Calculated properties

MACE-MPA-0 (machine-learned potential) predicts that BaB2ZrS3O3 (P1) has an average volume per atom of 17.8 Å3/atom. DFT-r2SCAN gives SrPdCl₆ (R-3m) a hole effective mass m_h* harmonically averaged over directions of 2.150 mₑ. DFT (LDA) gives Pb₄SSe₂Te (P4/mmm) a min. optical phonon freq. at Γ (imag. as negative) of -46.38 cm⁻¹. AM05 predicts that AgS (C2/m) has a calculated band gap of 0.00 eV.